Calculated properties

B at an interstitial site in YHf3N4 [P63/mmc] was studied in r2SCAN, where its M_tot(host cell + one B atom) − M_tot(host cell) equals 0.00 Bohr magnetons.
Within r2SCAN, B at an interstitial site in Co7NiSi16 [Fm-3m] is found to have a M_tot(host cell + one B atom) − M_tot(host cell) of 0.00 Bohr magnetons.
Within r2SCAN, B at an interstitial site in Ta3Al2C [P4132] is found to have a M_tot(host cell + one B atom) − M_tot(host cell) of 0.00 Bohr magnetons.
Interstitial B in Hf5CN4 [R-3m] was studied in r2SCAN, where its M_tot(host cell + one B atom) − M_tot(host cell) equals 0.00 Bohr magnetons.